Computed values

| Formula | System | Method | Remark | Result |
|---|---|---|---|---|
| AlN | Al-site Pt (Pt(Al)), charge +1, spin 1, about C3v symmetry, nucleus: N with 3 Al at 1.94 Å and 1 Pt at 2.03 Å, 2.03 Å from the atom with the most spin | HSE06 | - | a_iso(¹⁴N) 0.54 MHz; ¹⁴N anisotropic hyperfine constant b (A∥ = a + 2b) -1.07 MHz; ¹⁴N NQCC 4.87 MHz; quadrupolar asymmetry parameter ηQ 0.00; spin density integrated over the atom's Voronoi cell 0.032 electrons; s contribution to the site's PAW-sphere spin magnetisation 0.001 electrons |
| GaN | Ga-site Ca complexed with Ga-site Fe (Ca(Ga)–Fe(Ga)), charge +1, spin 5/2, about Cs symmetry, nucleus: N with 3 Ga at 1.97 Å and 1 Ca at 2.31 Å, 5.3 Å from the atom with the most spin | DD-PBE0 on HSE06 geometries | the ground state is unsure | a_iso(¹⁴N) 4.64 MHz; ¹⁴N anisotropic hyperfine constant b (A∥ = a + 2b) 6.64 MHz; ¹⁴N NQCC 3.52 MHz; spin density integrated over the atom's Voronoi cell 0.696 electrons |